{"compound": "In5P2Sb3", "space_group": "#44", "system": "[010] axis strained uniaxially by -1%", "method": "DFT (PBEsol)", "E_strained − E_unstrained [meV per atom]": 0.673, "σ (uniaxial, tension positive) [GPa]": -0.688}